With HSE06's gap, shifted by Allen-Heine-Cardona theory (PBEsol) and a learned potential's expansion (of a structure that only it relaxed), we obtain for monoclinic LaYO2(O2) (No. 8) a computed forbidden energy gap at a temperature of 300 K of 4.17 eV.